## Si<sub>2</sub>ON<sub>2</sub> (space group Cmc2<sub>1</sub>, #36), point defect Bi<sub>Si</sub>
DD-RSH-CAM results
distance from the Bi atom to its nearest neighbour, N (charge -3): 2.21 Å
displacement of the Bi atom from the lattice site (charge -3): 1.61 Å